InGaZnO4 (amorphous, low density, 4.75 g/cm³), O atom (neighbours Ga at 1.84 Å (which has 4 O), In at 2.10 Å (4 O), In at 2.15 Å (6 O); 2.65 Å from the defect) at an O vacancy (charge 0; the missing O was bonded to 1 In, 1 Ga and 2 Zn; nearest metals Zn at 2.1 Å, Ga at 2.2 Å, In at 2.3 Å, Zn at 2.4 Å and Zn at 3.0 Å)
functional: HSE06 on r2SCAN geometries
remark: such values missed their lab check; a learned potential made the glass
¹⁷O quadrupole coupling C_Q (eQV_zz/h): 5.15 MHz
asymmetry ηQ of the quadrupole coupling tensor: 0.24